Computed values

When LiFeI<sub>4</sub> (P2/m) (ferromagnetic (100) planes stacked antiferromagnetically) is calculated with HSE03 (remark: doubtful: a label or description may not fit the structure that was computed), the magnetic moment is 0.0 μB per atom.
When K<sub>2</sub>MnGeF<sub>6</sub> (R-3) is calculated with GW (G₀W₀@HSE06), the calculated bandgap is 5.8 eV.
In experiments on unstrained PbWO4 (scheelite, I41/a), the band gap is 3.9 eV. When PWO (I4<sub>1</sub>/a) (with the lattice vectors of CaWO<sub>4</sub>) is calculated with PBEsol, the calculated E<sub>g</sub>^dir is 2.451 eV.
When A15 Cr3Pt (Pm-3n) is calculated with AM05, the density of states N(E) averaged over approximately E<sub>F</sub> ± 0.2 eV is 1.414 states/eV per atom.
When NiB4 (R-3m) (+1.6% biaxial strain in the (0001) plane) is calculated with LDA, the volume per atom is 7 Å3/atom.
When LiSc<sub>2</sub>BiO<sub>6</sub> (R3) (R3 site ordering, fraction of unlike pairs = 12%) is calculated with PBEsol, the volume per atom is 12 Å3/atom.
When K<sub>2</sub>AgAuTe<sub>2</sub> (C2/m) is calculated with HSE06, the calculated bandgap is 2.6 eV.
We ran r2SCAN on Zr<sub>5</sub>NiZn<sub>4</sub> (P4/mmm) (-0.8% equibiaxial strain in (001)) and found that its E<sub>strained</sub> − E<sub>unstrained</sub> is 0.578 meV per atom and its half-trace of the in-plane stress tensor (compression negative) is -0.759 GPa.